{"formula": "a-In–Ga–Zn–O with cation ratio In:Ga:Zn = 10:1:1", "case": "O atom (bonded to 3 In and 1 Zn; 2.68 Å from the defect) at an O vacancy with one H 2.5 Å away (charge -1; as H on metal; the missing O was bonded to 3 In and 1 Ga; the metals nearest to the vacant site are Ga at 1.6 Å, In at 2.1 Å, In at 2.2 Å, In at 2.4 Å and In at 3.6 Å)", "xc": "HSE06 on r2SCAN geometries", "remark": "such values missed their lab check; a learned potential made the glass; the structure isn't a minimum in HSE06; metals trap two of the electrons, and in HSE06 such forms are almost never as stable as charge +1", "quadrupole coupling C_Q of ¹⁷O [MHz]": 1.39}
{"formula": "amorphous gallium-zinc oxide (2:1 Ga:Zn)", "case": "O atom (bonded to 3 Ga and 1 Zn; 3.00 Å from the defect) at interstitial H (charge -1; as a hydroxyl; nearest metals Zn at 2.3 Å, Ga at 2.4 Å, Ga at 2.5 Å, Ga at 2.7 Å and Ga at 2.8 Å)", "xc": "LAK on r2SCAN geometries", "remark": "such values missed their lab check; a learned potential made the glass; metals trap two of the electrons; includes a lasting rearrangement of the glass", "quadrupole coupling C_Q of ¹⁷O [MHz]": 3.20}